We ran B3LYP-D4/C-PCM with no outer waters on Co(H$_2$PO$_4$)$_3$(H$_2$O)$_3$⁻ (aq) (octahedral, quartet, ligand bound by 3 phosphoryl O, protonated at phosphoryl O ×6; ligand, in any protonation state: phosphate) and found that its O-H bond length of the most positive H is 0.973 Å, its zero-point energy is 505.0 kJ/mol and its coordination number of Co is 6.
When gaseous SeCl(NHtBu) (name: (tert-butylamido)chloroselenium) is calculated with G0W0@ωB97X-D3(BJ)//ωB97X-D3(BJ), the binding energy of occupied level 1 (counted from the highest, with levels of like energy grouped) is 8.8 eV, the binding energy of occupied level 2 (counted from the highest, with levels of like energy grouped) is 9.8 eV, the binding energy of occupied level 3 (counted from the highest, with levels of like energy grouped) is 11.1 eV, the binding energy of occupied level 4 (counted from the highest, with levels of like energy grouped) is 11.8 eV, the binding energy of occupied level 5 (counted from the highest, with levels of like energy grouped) is 12.3 eV and the binding energy of occupied level 6 (counted from the highest, with levels of like energy grouped) is 13.0 eV.
When the reaction Sn(Me2amd)* + F* + H(Me2amd)(g) → Sn(Me2amd)2* + HF(g) (Me2amd = N,N'-dimethylacetamidinate) at a top Sn atom (originally bonded to 6 F) on SnF$_4$ surface with (001) orientation (1.65 nm² cell) is calculated with rev-vdW-DF2//r2SCAN+rVV10 (remark: not checked against measurements), the reaction energy of the ligand's uptake is -0.48 eV.
We ran PBEsol ΔSCF on r2SCAN+rVV10 geometries on a C atom (bonded to H and 2 C; one of 5 alike) of intact adsorbed aniline on monoclinic HfO$_2$ with a fluorinated (001) face carrying bridging fluorine at an areal density of 7.6 nm⁻² (coverage 0.95 per nm²) (remark: not checked against measurements; one of several forms of this termination; the surface is metastable, as it has a lower form) and found that its core-level C 1s binding-energy shift (relative to C bonded to H and 2 C in gaseous aniline, a mean over 5 such atoms) is 0.18 eV.
When an N atom (in C6H18N3Ta; bonded to 2 C and Ta; N-C 1.46 Å, N-Ta 1.94 Å) of the adsorbed product of the step O-H* + O-Ta(NMe2)4* → (O)2Ta(NMe2)3* + HNMe2 (earlier: Ta(NMe2)5 binds at O-H and loses NMe2 as HNMe2) on OH-terminated amorphous InGaZnO$_4$ (6.9 OH nm⁻²) (coverage 0.86 per nm²) is calculated with r2SCAN ΔSCF on r2SCAN+rVV10 geometries (remark: its lab check passed, but had no case like this; one small patch, and a learned potential made the glass; the surface is metastable, as it has a lower form; the product may have lower forms), the core-level N 1s binding energy (from the vacuum level of the adsorbate-free surface, calibrated to one measured line) is 403.92 eV.
We ran r2SCAN on the Ta-H pair (Ta on Mo's site and interstitial H) in cubic molybdenum (Im-3m) (108-site supercell, 2.85 Å apart, sharing 2 host neighbours, H beside 4 Mo) and found that its shortest H-Mo distance is 1.84 Å.
When the reaction Mn(SCH3)* + Cl* → Mn vacancy + MnCl(SCH3)(g) at a top Mn atom (originally bonded to 5 Cl) on MnCl2(10-14) (1.58 nm² cell) is calculated with HSE06-D3(BJ)//r2SCAN+rVV10 (remark: not checked against measurements), the desorption energy of the etch product is 3.45 eV.
We ran ωB97X-D3(BJ) on OsO$_4$ + SiH$_2$Cl$_2$ → OsO$_3$(SiH$_2$ClO)Cl (addition, gas phase) and found that its reaction entropy at 298 K and 1 bar is -148.8 J/(mol K) and its zero-point contribution to the reaction enthalpy is 5.1 kJ/mol.
When K migration by the vacancy mechanism in Ta2C (P-3m1) (on Ta's site, paired with a vacancy of Ta) is calculated with RPBE on r2SCAN geometries (remark: not checked against measurements), the solute-vacancy binding energy (positive if they attract) is 2.94 eV.
We ran r2SCAN ΔSCF on a sulfur divacancy (VS–VS) in zinc-blende ZnS (charge 0, atom: Zn with 3 S at 2.26 to 2.27 Å, 2.7 Å from the defect) (remark: such values missed their lab check, which had only other elements) and found that its core-level Zn 2p binding-energy shift (relative to the perfect crystal) is 0.54 eV, its initial-state part of the Zn 2p shift (relative to the perfect crystal) is 0.59 eV and its final-state (screening) part of the Zn 2p shift (relative to the perfect crystal) is -0.05 eV.
When the first-order saddle point on the gas-phase protolysis pathway from Ta(OH)$_2$Cl$_3$ + H$_2$O to Ta(OH)$_3$Cl$_2$ + HCl (singlet path) is calculated with ωB97X-D3(BJ), the magnitude of the imaginary frequency is 342 cm-1 and the total Hirshfeld charge on the first reactant's atoms is 0.03 e.
When a Si dangling bond (backed by one Ge, one O and one Si) with added SH near the interface of HfO2/SiO2 on Si0.5Ge0.5(001) strained to Si (0.6 Å into the Si0.5Ge0.5 from interface 1, the upper (001) face of Si0.5Ge0.5 against SiO2) is calculated with HSE06 (remark: one site in one model; the site was built around H, so may be tight; a lower structure may be missing; not checked against measurements), the binding energy (positive if bound) relative to a free SH radical (charge 0 before and after) is 2.76 eV, the binding energy (positive if bound) relative to a free SH radical (Fermi level at the VBM of Si0.5Ge0.5) is 2.76 eV, the binding energy (positive if bound) relative to a free SH radical (Fermi level at mid-gap of Si0.5Ge0.5) is 2.76 eV and the binding energy (positive if bound) relative to a free SH radical (Fermi level at the CBM of Si0.5Ge0.5) is 2.76 eV.
When the O self-interstitial (O$_{i}$) in monoclinic zirconia (charge -2, C1 symmetry) is calculated with r2SCAN, the mean distance from O to 2 Zr neighbours (for the defect's O, 72-site cell, one k-point) is 2.121 Å and the net spin moment is 0 μB.
When Mg on Si's site in 3C-SiC (F-43m) (3C polytype, charge +1, spin 3/2, about Td symmetry, nucleus: Si with 4 C at 1.88 to 1.89 Å, 3.42 Å from the atom with the most spin, mean of 12 alike) is calculated with DD-PBE0 on HSE06 geometries (remark: the isotropic part lacks core polarization), the isotropic ²⁹Si hyperfine coupling a is 1.39 MHz and the axial ²⁹Si hyperfine coupling b (A∥ = a + 2b) is -0.10 MHz.
When an In atom (bonded to 6 O; 3.62 Å from the defect) (the higher in coupling of 2 such) at an O vacancy (charge 0; the missing O was bonded to 2 In and 1 Ga; nearest metals In at 1.7 Å, In at 1.9 Å, Ga at 2.6 Å, Ga at 3.1 Å and Ga at 3.4 Å) in amorphous mixed oxide of indium, gallium and zinc in the atomic proportions 3:2:1 is calculated with r2SCAN (remark: such values missed their lab check, which had only other elements; a learned potential made the glass), the quadrupole coupling C_Q of ¹¹⁵In is -208 MHz and the field-gradient asymmetry η is 0.29.
We ran HSE06 (relaxed in HSE06) on interstitial H in non-crystalline In-Zn oxide of metal ratio In:Zn = 2:1 (168-atom sample no. 3, Fermi level at the conduction band minimum, against ½H2) (remark: a learned potential made the glass; the activation energy is too high, to judge by measurements) and found that its lowest formation energy plus long-range migration barrier (charge +1) is -0.24 eV.
We ran r2SCAN on Al diffusion along the Σ13 (431)[-111] symmetric tilt grain boundary in fcc Cu (remark: this method missed its lab check) and found that its segregation energy from its most stable site in bulk Cu (negative if bound) is -0.18 eV.
We ran r2SCAN ΔSCF on r2SCAN+rVV10 geometries on a C atom (bonded to 3 H and N; one of 4 alike) of intact adsorbed SiMe2(NMe2)2 on adsorbate-free Pt(111) (coverage 0.94 per nm²) (remark: not checked against measurements) and found that its core-level C 1s binding-energy shift (relative to C bonded to 3 H and N in gaseous SiMe2(NMe2)2, after adding the adsorbate-free surface's work function) is 0.14 eV, its initial-state part of the C 1s shift (relative to C bonded to 3 H and N in gaseous SiMe2(NMe2)2, after adding the adsorbate-free surface's work function) is 2.44 eV and its final-state (screening) part of the C 1s shift (relative to C bonded to 3 H and N in gaseous SiMe2(NMe2)2, after adding the adsorbate-free surface's work function) is -2.30 eV.
When interstitial C in β-Ga2O3 (C2/m) (charge +1, spin 1/2, about C1 symmetry, nucleus: Ga with 6 O at 1.92 to 2.07 Å, 2.68 Å from the atom with the most spin) is calculated with PBEsol on HSE06 geometries (remark: this charge is never the stable one), the quadrupole coupling eQVzz/h of ⁶⁹Ga is -12.4 MHz and the net spin on the atom (in its Voronoi cell) is 0.014 electrons.
We ran optB86b-vdW on r2SCAN geometries on an interstitial Ge atom (Ge$_{i}$) in tetragonal Ta$_4$N$_3$ (I4/mmm) (vacancy-ordered rock-salt structure) (remark: not checked against measurements) and found that its solution energy (against bulk Ge) is 4.18 eV.
When Mo-doped Zn$_2$SnO$_4$ (P$_{4122}$), 6.25% Mo_Zn, 1.5×10²¹ cm⁻³ (periodic array of neutral dopants, site beside 6 O, at the undoped r2SCAN lattice, no spin-orbit coupling) is calculated with HSE06 on r2SCAN geometries (remark: not checked against measurements), the shift on doping of the lowest level into which the valence band edge splits (majority spin) is -0.457 eV, the spectral weight of the lowest level into which the valence band edge splits (majority spin) is 10 %, the shift on doping of the second-lowest level into which the valence band edge splits (majority spin) is -0.094 eV, the spectral weight of the second-lowest level into which the valence band edge splits (majority spin) is 43 %, the shift on doping of the third-lowest level into which the valence band edge splits (majority spin) is 0.009 eV and the spectral weight of the third-lowest level into which the valence band edge splits (majority spin) is 25 %.
When CH$_3$CH$_2$O/Rh(111) with 1.9 acac nm⁻² preadsorbed (1.57 nm² cell, acac: acetylacetonate) is calculated with rev-vdW-DF2, the net Bader charge on the adsorbate is -0.43 e, the work function change on adsorption is -0.21 eV and the highest harmonic wavenumber of the adsorbate is 3003 cm-1.
We ran DD-PBE0 on HSE06 geometries on the F–Zn complex (FN–ZnGa) in gallium nitride (charge 0, spin 1/2, about C1 symmetry) (remark: this charge is never the stable one) and found that its net spin on all the F atoms is 0.13 electrons, its net spin on all the Ga atoms is 0.49 electrons, its net spin on all the N atoms is 0.35 electrons and its net spin on all the Zn atoms is 0.03 electrons.
We ran PBE0-D3(BJ) on r2SCAN+rVV10 geometries on the reaction Si-O + NH3 → Si-NH2 + H-O of one molecule with one Si-O bond in a-CaMgSi$_2$O$_6$ (at one 1.6 Å bond picked as typical, with the attacked Si bonded to 4 O, and the leaving O to 1 Si, 1 Mg and 1 Ca at angles of 118° and 144° to the bond) (remark: not checked against measurements; a learned potential made the glass; other bonds change too; the search is unsure in glasses with a metal) and found that its energy of the molecule beside the bond before it reacts (relative to the free gas and the empty glass) is 0.52 eV.